Computed values

Formula  Space group  System  Method  Result
Ru$_{2}$LiNaS$_{6}$  C2  -  PBEsol  median energy of optical transitions 2.115 eV
GaY$_{3}$O$_{6}$  Cmc2$_{1}$  at 10 GPa  HLE17  median energy of optical transitions 10.00 eV
CdAs$_{2}$  I4$_{1}$22  under biaxial strain of +2% in the (110) plane, other dimensions fixed  PBEsol  median energy of optical transitions 2.675 eV; E$_{strained}$ − E$_{unstrained}$ 6.365 meV per atom; mean in-plane normal stress in the tension-positive convention 2.135 GPa
SiGe  P-4m2  -  PBEsol  median energy of optical transitions 3.486 eV
Zn$_{2}$Be$_{2}$NaP$_{3}$  C2/m  R-3m ordering, 67% unlike pairs  HLE16  median energy of optical transitions 4.993 eV
Mg$_{2}$PbSnSe$_{2}$Te$_{2}$  P3m1  (0001)-plane biaxial strain: -3%  HSE06+BSE  median energy of optical transitions 3.794 eV
MgSiO$_{3}$ post-perovskite  Cmcm  (001)-plane biaxial strain: -3%  PBEsol  median energy of optical transitions 13.47 eV; E$_{strained}$ − E$_{unstrained}$ 26.09 meV per atom; mean in-plane normal stress in the tension-positive convention -17.53 GPa
AlCsSe$_{2}$  Immm  at 8 GPa  r²SCAN  median energy of optical transitions 7.038 eV
Lu$_{2}$S$_{3}$  Fddd  -  PBEsol  median energy of optical transitions 5.424 eV
PICl$_{6}$  P-42$_{1}$m  at 8 GPa  r2SCAN+D4  median energy of optical transitions 7.759 eV
PbN3Br  P21/m  on the lattice of PbN3Cl  MS1  median energy of optical transitions 5.373 eV
Pb2Zn2SeTe3  P-4m2  at 1.5 GPa  r²SCAN  median energy of optical transitions 3.575 eV
Bi2AlS4I  C2/m, monoclinic  (001) in-plane biaxial strain of +2%, no out-of-plane cell relaxation  r²SCAN  median energy of optical transitions 4.225 eV; E$_{strained}$ − E$_{unstrained}$ 6.069 meV per atom; mean in-plane normal stress in the tension-positive convention 1.824 GPa
Xe  Fm-3m  -  r2SCAN+D3(BJ)  median energy of optical transitions 10.77 eV; energy relative to bcc -7.91 meV per atom
TiPbAs$_{2}$O$_{8}$  C2/m  -  HSE06+BSE  median energy of optical transitions 6.482 eV
MgPb$_{4}$SeTe$_{4}$  I4/mmm  -  B3LYP  median energy of optical transitions 3.218 eV